First-principles data

r2SCAN run on hexagonal boron nitride, B(N)-B(N), expt. lattice, Q = -2 finished: q_Bader(B) for one atom 1.0 Å from the defect center (lower of 2 distinct values at this distance) = 0.58 e, Bader charge of one B atom 1.0 Å from the defect center (higher value of the 2 types at that distance) = 0.66 e, q_Bader(B) for one atom 1.3 Å from the defect center = -0.01 e, average Bader charge of 2 B atoms 2.0 Å from the defect center = 1.04 e, q_Bader(N) for one atom 2.4 Å from the defect center = -2.24 e, average Bader charge of 2 B atoms 2.5 Å from the defect center = 1.08 e
r2SCAN run on titanium diboride (TiB₂) (space group P6/mmm), vacancy-assisted Os migration, Ti-substitutional, in a pair with V_Ti, rich limits at Δμi = 0 or zero vacancy formation energy, whichever is reached first, without other compounds (remark: this method missed its lab check; may not be converged with the cell's size; diffusion in real samples may be far faster) finished: activation energy for diffusion including vacancy formation in the titanium-rich limit = 10.15 eV, activation energy for diffusion including vacancy formation in the boron-rich limit = 6.79 eV
r2SCAN run on an extra F atom in amorphous Al60Ti40, mean over cells, at the most stable site (remark: a learned potential made the glass) finished: dNN of F = 2.03 Å, coordination number of F = 4
HSE06 run on N replacing O near the interface of an amorphous HfO₂ layer on amorphous InGa₃Zn₂O₈, z = 1.1 Å into a-HfO₂ (z = 0 at interface 1), bonding neighbors: 3 Hf (remark: one site in one model; a metastable level; this method missed its lab check) finished: vertical defect level above the valence band edge of amorphous InGa₃Zn₂O₈, charge state 0 to -1 = 3.35 eV, lattice relaxation energy following the vertical 0 → -1 transition = 1.23 eV, vertical defect level above the valence band edge of amorphous InGa₃Zn₂O₈, charge state -1 to 0 = 0.94 eV, lattice relaxation energy following the vertical -1 → 0 transition = 1.17 eV, configuration coordinate displacement ΔQ for the 0/-1 transition = 4.2 amu^½ Å
PBEsol with a finer k-mesh on r²SCAN+rVV10 geometries run on polar Pca2_1 Hf₀.₅Zr₀.₅O₂(001) slab between the (110) faces of two molybdenum electrodes shorted together, 8 cation planes thick, ordered alloy, bcc Mo strained to fit the film, abrupt single-domain model, polarization counted from cubic fluorite, with Al in place of the metal of the electrode's first plane at its top interface, at the bottom electrode (remark: the same calculation in r2SCAN+rVV10 missed its lab check; an electrode reconstructed; includes any change in the interface's bonding) finished: change in electron Schottky barrier height on polarization reversal (P away from minus toward the electrode) = -0.01 eV
r²SCAN+rVV10 run on otherwise clean 2×1-reconstructed Si(001) with one C atom at the closest like top site that shares no bond with the site, reaction PH2* → PH* + H* (decomposition of an adsorbed fragment; the group's H moves to a surface Si atom that is two bonds from its site) at the two atoms of one dimer (Si-PH2 and Si-H), in-plane supercell area 2.36 nm² (remark: a bare dimer is flat rather than buckled in some state) finished: R(H-Si) in the transition-state geometry, new bond = 1.70 Å, transition-state interatomic distance of the P–H bond broken in the reaction = 1.87 Å, νi(TS), lower bound = 1119 cm-1
B3LYP-D4/C-PCM run on the third intermediate in the aqueous cleavage of the Si-O bond of Si(OSiH3)3-OH (a cluster model of SiO2) by water (helped by H2PO4⁻), 3 further explicit waters, etchant at 1 mol/L, associative path; at this point: adduct finished: Si–O distance to the leaving group = 1.917 Å
r2SCAN run on diffusion of the pair of substitutional Mo and a vacancy on Si sites along the (131) twin boundary in C54 TiSi2, cell setting with a < b < c (remark: not checked against measurements) finished: defect segregation energy with respect to bulk TiSi₂ (negative = bound) = -1.96 eV
ωB97X-D3(BJ) run on gaseous IrH(GeH3)(acac)(CO), acac: acetylacetonate finished: electric dipole magnitude = 4.21 D
optB88-vdW//rev-vdW-DF2 run on reaction Rh(hfac)(CO)2* + O* → Rh(CF3C(O)CC(CF3)O)(CO)2* + OH* on Rh(211) precovered with 5.6 O per nm², 1.78 nm² cell, hfac: hexafluoroacetylacetonate (remark: the same calculation in rev-vdW-DF2 missed its lab check on clean surfaces' barriers; the layer rearranges into a higher form than its reference, and a lower one may exist) finished: barrier height from the separately adsorbed reactants = 2.15 eV
harmonic transition-state theory on optB88-vdW//rev-vdW-DF2 run on reaction SiH3Cl* → SiH3* + Cl* on Si-terminated IrSi(011) (axes b < a < c) precovered with 4.4 PF3 per nm², slab cell with a surface area of 1.57 nm² (remark: the same calculation in rev-vdW-DF2 missed its lab check on clean surfaces' barriers; only an estimate, as no saddle converged) finished: decadic logarithm of the forward rate coefficient in s⁻¹ at 200 °C = 2.2, decadic logarithm of the forward rate coefficient in s⁻¹ at 300 °C = 3.6, decadic logarithm of the forward rate coefficient in s⁻¹ at 400 °C = 4.5, log10(sr) at 300 °C, with sr the reactive sticking coefficient without blocking by the layer = -8.4
RPBE at r²SCAN's lattice run on m-zirconium dioxide, Oᵢ-Ti(Zr), charge +1, C1 symmetry, local vibrational mode: the only one, mainly a stretch of O-O (remark: its lab check passed, but had no case like this) finished: harmonic vibrational wavenumber = 941 cm-1
r²SCAN ΔSCF on r²SCAN+rVV10 geometries run on α-cristobalite SiO2(101) with 4.9 single silanols per nm², O atom (in C3H9O4Si; bonded to H and O; donating an H bond to O) of the adsorbed product of the step O-SiHMe(OEt)* + O3 → O-SiMe(OEt)(OOOH)* (earlier: SiHMe(OEt)2 binds at O-H and loses OEt as EtOH), coverage 0.61 per nm² (remark: not checked against measurements; the product may have lower forms) finished: O 1s core-level shift in the initial-state approximation (referenced to O bonded to O in gas-phase O₃) = -0.90 eV
HSE06 run on defect complex of C_O and H near the interface of amorphous HfO₂ on amorphous InGaZnO₄, a-InGaZnO₄ side of interface 1, d = 0.9 Å (remark: one site in one model; includes a wider rearrangement of the stack; its depth differs with its charge; the passivant doesn't stay bonded at the defect; not checked against measurements) finished: energy change on passivation, atoms exchanged with H₂ molecules, Fermi level at midgap of amorphous InGaZnO₄ (negative if exothermic) = -1.58 eV
transition-state theory on RPBE with r²SCAN+rVV10's prefactor run on Ni/Cu(100), single adatom at a close-packed step (remark: the same calculation in r2SCAN+rVV10 missed its lab check on barriers) finished: rate constant k(25 °C) per path for terrace hops = 1.8 s⁻¹, rate constant k(100 °C) per path for terrace hops = 550 s⁻¹, rate constant k(250 °C) per path for terrace hops = 370000 s⁻¹, rate constant k(400 °C) per path for terrace hops = 1.4e+07 s⁻¹
LAK on r²SCAN geometries run on a-Ga-Zn-O (cation ratio Ga:Zn = 5:1), O atom (bonded to 3 Ga; 3.53 Å from the defect) at interstitial H (charge -1; as a hydroxyl; nearest metals Ga at 2.4 Å, Ga at 2.6 Å, Zn at 2.7 Å, Ga at 3.0 Å and Ga at 3.2 Å) (remark: such values missed their lab check; a learned potential made the glass; metals trap two of the electrons; includes a lasting rearrangement of the glass) finished: NQCC C_Q for ¹⁷O = 6.81 MHz